First-principles data

* Y2NiSi3 (C2221): r2SCAN B0 113 GPa
* Be2As2O7 (Pm, monoclinic): r2SCAN+rVV10 B0 133 GPa
* TiNiAl (P-62m, hexagonal): r2SCAN B0 157 GPa
* layered perovskite Li2SrTa2O7 (I4/mmm, tetragonal): r2SCAN+rVV10 B0 121 GPa
* AgIn3SnP4 (R3m, rhombohedral): r2SCAN+rVV10 B0 65 GPa
* NbMo2N2 (P63/mmc, hexagonal), spin-unpolarized: r2SCAN B0 328 GPa
* Ta5In (P4/mmm, tetragonal): PBE B0 165 GPa
* KTaBr6 (F-43m, cubic): r2SCAN+rVV10 B0 13 GPa
* TaOs3 (P63/mmc, hexagonal): PBE B0 333 GPa
* Lu2YHfN4 (P4/mmm, tetragonal): r2SCAN B0 202 GPa
* CsTlHgF6 (Pmmm, orthorhombic), spin-unpolarized: r2SCAN+rVV10 B0 29 GPa
* CeRhPd2 (P4/mmm, tetragonal): r2SCAN B0 156 GPa
* Ba3Tb2O5Cl2 (I4/mmm, tetragonal): r2SCAN+rVV10 B0 78 GPa
* double perovskite Ba2CaOsO6: r2SCAN B0 125 GPa
* Li3Pb (Fm-3m): r2SCAN B0 27 GPa
* Bi4Te3 (P-3m1): r2SCAN+rVV10 B0 27 GPa
* BaNiC2 (P4/mmm, tetragonal): r2SCAN B0 64 GPa
* RbCoGe2O6 (P-31m, trigonal): r2SCAN+rVV10 B0 91 GPa
* RbZnSb (P63/mmc): r2SCAN+rVV10 B0 30 GPa
* PrPt2Be (P6222, hexagonal), spin-unpolarized: PBE B0 126 GPa
* HoCo2B2 (I4/mmm): PBE B0 146 GPa
* Pd3Pt3Sn2Si (P-62m, hexagonal), spin-unpolarized: r2SCAN B0 176 GPa
* C14 Laves phase ThMn2 (P63/mmc): r2SCAN B0 61 GPa
* FeO(OH) (P213, cubic): r2SCAN+U B0 180 GPa [experiment: FeO(OH) (goethite, Pnma): bulk modulus = 126 GPa (298 K, second-order Birch-Murnaghan fit, K' fixed at 4, diamond anvil cell XRD)]
* Li2MgIn (Fm-3m, cubic): r2SCAN B0 33 GPa
* NaTlBaO3 (C2/c, monoclinic): r2SCAN+rVV10 B0 81 GPa
* TbHO (Pnma, orthorhombic): PBE B0 109 GPa
* Li3Hf4As5 (R-3m), no spin: r2SCAN B0 97 GPa
* Heusler Co2HfSn (Fm-3m, cubic): r2SCAN B0 171 GPa
* Tl2GeTe5 (P4/mbm, tetragonal): r2SCAN+rVV10 B0 26 GPa
* UCo4B4 (P42/nmc), no spin: r2SCAN B0 273 GPa
* Ta2OsIr (I4/mmm, tetragonal): r2SCAN B0 296 GPa